Simulation summary

When cyclo[C(CH3)(SiH)CHCHCHCH]* → cyclo[C(CH3)(Si)CHCHCHCH]* + H* on the Sc/Si-terminated ScSi(010) surface (axes c < a < b) is calculated with rev-vdW-DF2, the Si-H bond length in the transition state (breaking bond) is 2.64 Å, the magnitude of the imaginary vibrational wavenumber at the saddle point, slab kept rigid is 377 1/cm, the Q_ads^TS (Bader, net) is -1.30 e and the ΔE_ZPE‡ for the forward reaction is -0.08 eV. We ran HISS on interstitial O in HfO2 in Pca21 (net spin 0 μB at charge 0 and 1 μB at charge -1) (remark: a lower electronic state was found; one charge is never the lowest (negative U); such values missed their lab check) and found that its structural relaxation energy of the q = 0 state from the atomic positions of the q = -1 state is 3.44 eV, its Huang–Rhys factor S for relaxation in charge state 0 from the geometry of charge state -1 is 61, its effective phonon frequency ħΩ for charge state 0 in the 0/-1 configuration coordinate diagram is 55 meV and its effective phonon frequency ħΩ for charge state -1 in the 0/-1 configuration coordinate diagram is 39 meV. When the abstraction RuCl2(CO)3(g) + SiCl3(g) → RuCl(CO)3(g) + SiCl4(g) is calculated with collision theory for hard spheres 5 Å across (remark: not checked against measurements; no saddle was found, and the real rate may be far lower; one step's saddle wasn't found in DFT), the upper-bound log₁₀[k∞(100 °C)/(cm³ molec⁻¹ s⁻¹)] is -9.6, the upper-bound log₁₀[k∞(200 °C)/(cm³ molec⁻¹ s⁻¹)] is -9.6, the upper-bound log₁₀[k∞(300 °C)/(cm³ molec⁻¹ s⁻¹)] is -9.5 and the upper-bound log₁₀[k∞(400 °C)/(cm³ molec⁻¹ s⁻¹)] is -9.5. When cleavage of Si3H8* into SiH3SiH2SiH2* + H* on a CoSi2(111) slab terminated by Si and pre-covered by 3.4 acac per nm² (1.49 nm² cell, acac: acetylacetonate) is calculated with r²SCAN+rVV10//rev-vdW-DF2 (remark: the same calculation in rev-vdW-DF2 missed its lab check on clean surfaces' barriers; the layer has a lower arrangement that the search missed), the Ea from the adsorbed reactant is 1.21 eV and the saddle-point energy with respect to the gaseous reactant is 0.87 eV. When O vacancy with added S near the amorphous Al2O3/amorphous InGa3Zn2O8 interface (0.7 Å from interface 1 on the amorphous Al2O3 side) is calculated with r2SCAN meta-GGA (remark: one site in one model; one charge is only metastable; the passivant doesn't stay bonded at the defect; includes a wider rearrangement of the stack; an unsure charge correction; its depth differs with its charge; the same calculation in HSE06 missed its lab check), the (+6/+5) charge transition level above the a-InGa3Zn2O8 VBM is 1.92 eV. When an ordered monolayer of the amine C8H19N (R-NH2 → RNH2*, R = octyl) on bare (10-10) surface of GaN (4.06 molecules/nm², 2 per cell) is calculated with BEEF-vdW on rev-vdW-DF2 geometries (remark: this kind of calculation missed its lab check; such changes were mostly too negative; protons moved, so the layer isn't quite the equation's product), the work function change upon coating (vacuum level shift, no band bending) is -1.50 eV. We ran r²SCAN-D4/SMD//B3LYP-D4 with no outer waters on ligand substitution in water ([Cr(C6H4O2)(H2O)4]⁺ + C6H4O2²⁻ ⇄ [Cr(C6H4O2)2(H2O)2]⁻ + 2 H2O) (ligand, in any protonation state: catecholate) (remark: the same calculation in ωB97M-V/SMD missed its lab check; the method's mean absolute error on like measurements is 10.1 log units) and found that its log10 of the stability constant at 25 °C is 31.1. We ran HSE06 on r²SCAN geometries on an In atom (neighbours O at 2.08, 2.09, 2.15, 2.23, 2.38 and 2.40 Å; nearest metal Ga at 2.96 Å; 6.86 Å from the defect) at an O vacancy holding one H (charge 0; as H on metal; the missing O was bonded to 3 Ga; nearest metals Ga at 2.1 Å, Ga at 2.3 Å, Ga at 2.5 Å, Ga at 3.2 Å and In at 3.4 Å) in amorphous In-Ga oxide (In:Ga = 1:5) (remark: a learned potential made the glass; this form is never the stable one in HSE06) and found that its s contribution to the local spin moment in the PAW sphere is 0.002 electrons, its p-orbital spin population in the atom's PAW sphere is 0.000 electrons and its spin-up minus spin-down d occupation in the atom's PAW sphere is 0.000 electrons. We ran BEEF-vdW on rev-vdW-DF2 geometries on an ordered monolayer of the sulfonic acid C18H38O3S (R-SO3H → RSO3* + ½ H2, R = octadecyl) on bare (111)-oriented gold surface (3.92 molecules/nm², 2 per cell) (remark: this kind of calculation missed its lab check; such changes were mostly too negative; without the herringbone reconstruction) and found that its coating-induced work function change is 0.13 eV. We ran ωB97M-V/SMD//B3LYP-D4 with no outer waters on aqueous [Pb(H3SiO4)2(H2O)2] (distorted seesaw, singlet, ligand bound by 2 O, protonated at O ×6; ligand, in any protonation state: silicate) and found that its minimum Wiberg bond index between Pb and the ligand's O atoms is 0.42, its max Pb–O(ligand) WBI is 0.49, its lowest Wiberg index between lead and an aqua ligand is 0.13 and its maximum Pb–OH₂ Wiberg bond index is 0.20. We ran B3LYP-D4/C-PCM with no outer waters on aqueous-phase [Ni(NH3)2(H2O)4]3+ (six-coordinate octahedral, total spin 1/2) and found that its highest vibrational wavenumber in the harmonic approximation is 3798 1/cm. We ran rev-vdW-DF2 on the dissociation of adsorbed CH3OH into adsorbed CH3O and H on Mo/Si-terminated tetragonal MoSi2(110) (remark: not checked against measurements) and found that its ΔrE for separately adsorbed species is -0.34 eV. When O3 adsorbed on hydroxylated α-Al2O3(1-102), with 4.1 terminal OH and 4.1 bridging OH per nm² (coverage 0.82 per nm², intact) is calculated with r²SCAN+rVV10, the shortest bond length between an O atom of the adsorbate and an Al atom of the surface is 1.96 Å and the largest adsorption-induced change in O-O bond length is 0.076 Å. We ran RPBE//rev-vdW-DF2 on the dissociation of Mo(NH2)(PF3)5* into Mo(NH2)(PF3)4* and PF3* on Mo/N-terminated β-Mo2N(001) (remark: this method puts whole depositions too far uphill) and found that its ΔrE for separately adsorbed species is -1.18 eV. We ran r²SCAN+rVV10 on a loss peak (mostly the Ir-H stretch of IrH bonded to 9 Ir) in the infrared difference spectrum (after less before, reacting groups only, field normal to the surface, 20 cm-1 line width) of the step C5H5* + H* → CpH (earlier: CpH dissociates at a bond to H) on bare Ir(111) (1.0 nm² cell) (remark: not checked against measurements; the product may have lower forms) and found that its infrared (IR) absorption intensity lost per simulation cell, as for one line of the same height is 2.5 km/mol. We ran ωB97M-V with measured sublimation enthalpies and rev-vdW-DF2's formation energy of the solid on the reaction 5 TiCpCl3(g) + 21 SiH3Cl(g) → Ti5Si3(s) + 5 CpH(g) + 18 SiH2Cl2(g) + 11 H2(g) (remark: this method missed its lab check) and found that its reaction enthalpy at 298 K is 0.17 eV. We ran LAK on r²SCAN geometries on a Ga atom (bonded to 4 O; 2.26 Å from the defect) at interstitial H (charge -1; as a hydroxyl; nearest metals Ga at 2.3 Å, Ga at 2.5 Å, Ga at 2.6 Å, Zn at 2.7 Å and Ga at 2.9 Å) in a-GaZnO (Ga:Zn = 5:1) (remark: such values missed their lab check; a learned potential made the glass; metals trap two of the electrons) and found that its C_Q (e²qQ/h) of ⁷¹Ga is 9.9 MHz. We ran collision-limit rate theory on PBE0-D3(BJ)//ωB97X-D3(BJ) on the vapor-phase ligand metathesis of ScH2Cl with BH3 giving ScH3 and BH2Cl (remark: not checked against measurements; no saddle was found, and the real rate may be far lower; the pair may be trapped as a complex) and found that its upper-bound log₁₀[k∞(100 °C)/(cm³ molec⁻¹ s⁻¹)] is -27.6, its upper-bound log₁₀[k∞(200 °C)/(cm³ molec⁻¹ s⁻¹)] is -23.7, its upper-bound log₁₀[k∞(300 °C)/(cm³ molec⁻¹ s⁻¹)] is -21.2 and its upper-bound log₁₀[k∞(400 °C)/(cm³ molec⁻¹ s⁻¹)] is -19.4. When Ge,Ce-codoped polar orthorhombic Hf0.5Zr0.5O2 (Pca2₁) with 6.25% Ge and 6.25% Ce on the cation sites (unstressed, one Hf14Zr14Ge2Ce2O64 SQS, uniform polarization inversion, SA-type oxygen displacement across the cation planes, Pbcm structure on the path) is calculated with DFT-LDA (remark: the same calculation in r2SCAN+rVV10 missed its lab check; real films switch at far lower fields), the intrinsic coercive field for forward switching, from the steepest slope of the energy path is 17.0 MV/cm and the backward intrinsic coercive field (maximum-slope estimate from the switching path) is 16.8 MV/cm. When solid Sn(C7H5O2)2(Me)2 (C7H5O2 has SMILES O=c1cccccc1[O-]) (crystal of discrete molecules packed in P21/c, 4 f.u. in the primitive cell) is calculated with rev-vdW-DF2, the density is 1.700 g/cm³, the unique-axis cell parameter is 14.096 Å and the lowest Γ-point optical phonon wavenumber is 6 1/cm. When diffusion of interstitial Mo in rhodium monosilicide in Pnma (lattice constants ordered as b < a < c) is calculated with PBEsol on r²SCAN geometries (remark: not checked against measurements), the migration barrier Em (∥ [010]) is 0.93 eV, the migration energy for three-dimensional diffusion is 1.55 eV, the formation energy of the highest transition state for Mo migration, referenced to bulk Mo is 5.21 eV, the relative energy of the true interstitial configuration, referenced to the most stable configuration with the atom on a host site is 0.64 eV and the interstitial migration energy Em along a path that never takes a substitutional site is 1.10 eV. When substitutional Ir on the Ge site in rutile germanium oxide in P4_2/mnm (charge +1, spin 1, about D2h symmetry, nucleus: Ge with 6 O at 1.87 to 1.95 Å, 3.47 Å from the atom with the most spin, mean of 4 alike) is calculated with DD-PBE0 on HSE06 geometries (remark: the isotropic part lacks core polarization), the isotropic hyperfine coupling A_iso of the ⁷³Ge nucleus is 0.92 MHz and the b(⁷³Ge) (hyperfine tensor with A∥ = a + 2b) is -0.03 MHz. We ran rev-vdW-DF2 on the band of the symmetric Ir-C stretch of CH bonded to two C and Ir (one mode per cell) at the reacting site after the step O-H* + Ir(MeCp)(chd) → O-Ir(chd)* + MeCpH (chd = 1,3-cyclohexadiene) on Q³ α-cristobalite SiO2(101) surface (4.9 SiOH nm⁻²) (simulation cell of 1.6 nm²) (remark: such values missed their lab check in r2SCAN+rVV10; the product may have lower forms) and found that its harmonic vibrational frequency is 415 1/cm. We ran optB88-vdW//rev-vdW-DF2 on CH3C(O)CHCCH2 adsorbed on Al/Cu-terminated η2-CuAl(001) (axes b < c < a) (remark: the same calculation in rev-vdW-DF2 missed its lab check) and found that its Ead (negative = bound) is -3.45 eV and its reaction energy to form it from the gases CH4, H2O and H2 is 3.70 eV.